Simulation summary

## tetragonal ordered AgAl0.5Ga0.5Se2 (I-4), +0.8% biaxial strain in the (001) plane
DFT-PBEsol results
orientationally averaged effective hole mass (harmonic average): 0.220 mₑ
total energy per atom referenced to zero strain: 0.505 meV/atom
half-trace of the in-plane stress tensor (compression negative): 0.433 GPa

## rhombohedral IGZO (R3m), +1.5% biaxial strain in the (10-10) plane
DFT-PBEsol results
remark: doubtful
orientationally averaged effective hole mass (harmonic average): 1.000 mₑ

## triclinic KAuSe2O8 (P-1)
DFT (LDA) results
remark: doubtful
orientationally averaged effective hole mass (harmonic average): 4.149 mₑ

## tetragonal BeCd3S4 (I-42m), +1% uniaxial strain along [110]
DFT-PBEsol results
orientationally averaged effective hole mass (harmonic average): 0.381 mₑ
total energy per atom referenced to zero strain: 0.406 meV/atom
uniaxial stress (+ tensile, − compressive): 0.689 GPa

## delafossite silver indium oxide (R-3m)
DFT-PBEsol results
remark: doubtful: the gap is so narrow that the bands may be inverted
orientationally averaged effective hole mass (harmonic average): 1.088 mₑ

## orthorhombic indium monosulfide (Pnnm)
DFT-PBEsol results
remark: doubtful: it relaxed to a cell whose proportions differ from the given one's by over 8%
orientationally averaged effective hole mass (harmonic average): 0.314 mₑ

## SnTeS4 (P2/m), +3% shear strain between [100] and [010]
r²SCAN+D3(BJ) results
remark: doubtful
orientationally averaged effective hole mass (harmonic average): 0.584 mₑ

## tetragonal ordered Sc0.8Ga0.2N (I-4m2)
vdW-DF-C09 results
orientationally averaged effective hole mass (harmonic average): 1.410 mₑ

## CuAu-ordered In0.5Ga0.5P
DFT-PBEsol results
orientationally averaged effective hole mass (harmonic average): 0.161 mₑ

## orthorhombic Ba3Ti2O7 (Imm2)
DFT-r2SCAN results
remark: doubtful
orientationally averaged effective hole mass (harmonic average): 6.229 mₑ

## tetragonal ordered BaZr0.5Ti0.5N2 (P4mm)
DFT-PBEsol results
orientationally averaged effective hole mass (harmonic average): 0.458 mₑ

## orthorhombic Na2ZnBr4 (Cmmm), -1% biaxial strain in the (001) plane
DFT-r2SCAN results
remark: doubtful
orientationally averaged effective hole mass (harmonic average): 3.309 mₑ

## monoclinic KFeSe2 (C2/c), -0.75% biaxial strain in the (001) plane
DFT-r2SCAN results
orientationally averaged effective hole mass (harmonic average): 1.036 mₑ
largest local spin magnetic moment μ_spin: 3.371 μ_B
total energy per atom referenced to zero strain: 0.457 meV/atom
half-trace of the in-plane stress tensor (compression negative): -0.284 GPa
experimental value: unstrained KFeSe2 (C2/c): ordered moment 3 μB (for Fe, moment perpendicular to chain)

## tetragonal AuGa2PSe2 (I-4m2)
TASK results
orientationally averaged effective hole mass (harmonic average): 0.205 mₑ
median energy of optical excitations: 4.896 eV

## monoclinic ordered AlGeTe0.75S0.25 (Pm), on the lattice of Ga4Ge4Te3S
r²SCAN+D3(BJ) results
orientationally averaged effective hole mass (harmonic average): 0.395 mₑ

## trigonal YLuAl2O6 (P-3m1)
DFT-PBEsol results
orientationally averaged effective hole mass (harmonic average): 1.219 mₑ
median energy of optical excitations: 10.03 eV